LDA run on YIn3N4 (Pm-3m), In_Y (q = 0) defect, 32 atoms per supercell finished: electronic density of states near the Fermi level (within about 0.4 eV) = 0.252 states/eV per atom
LDA run on Co2ZnSi (Fm-3m) (remark: doubtful: it includes the strain energy of another functional's geometry) finished: E_form = -0.42 eV per atom